Calculated properties

| compound | space group | case | theory | remark | result |
|---|---|---|---|---|---|
| SrAu2In | P63/mmc, No. 194 | - | HSE06 hybrid DFT | - | N(E) within ~0.4 eV of E_F 0.384 states/eV per atom |
| PdTeO3 | C2/m, No. 12 | - | rVV10 | - | shear modulus (VRH average) 32.13 GPa; isotropic Young's modulus in the Voigt–Reuss–Hill (VRH) scheme 78.75 GPa; Γ-point frequency of the computational cell's topmost phonon branch 683.3 1/cm; Poisson's ratio ν_H in the Hill approximation 0.226 |
| Ba2Mg3Al | R-3m, No. 166 | neutral Mg vacancy (V_Mg), 24-atom host supercell | HSE06 hybrid DFT | - | N(E) within ~0.4 eV of E_F 0.656 states/eV per atom |
| Be3Zn4Te7 | R3m, No. 160 | neutral Te vacancy (V_Te) (site 5 of 7), 42-atom host supercell | r2SCAN meta-GGA | - | mean outward relaxation of the nearest neighbours around the defect 0.040 Å; maximum host-atom displacement 1.371 Å |
| Pt5SnP | P4/mmm, No. 123 | Pd replacing Pt (Pd_Pt) (11-fold site), 1 out of 20 | DFT (PBEsol) | - | N(E) within ~0.4 eV of E_F 0.370 states/eV per atom |
| BeAg2SiSe4 | I-4, No. 82 | Zn replacing Ag (Zn_Ag) (site 1 of 2), 1 out of 10 | r²SCAN+rVV10 | - | substitution energy E_sub 1.00 eV |
| Ti5Ni3 | P4/mmm, No. 123 | (1 1 0) facet, film thickness 6.3 Å | r2SCAN meta-GGA | - | nearest-neighbor distance averaged over all atoms 2.486 Å; slab thickness between the outermost nuclei 4.490 Å; separation of the closest pair of atoms 2.400 Å |
| SnSSe | P3m1, No. 156 | P replacing Se (P_Se) (site 4 of 4), x_P = 8.33% | PBEsol+D3 | doubtful: the moment doesn't fit the electron count, so bands are partly filled on this k-mesh | cell spin magnetic moment 0.573 μ_B; maximum site-projected spin moment 0.063 μ_B |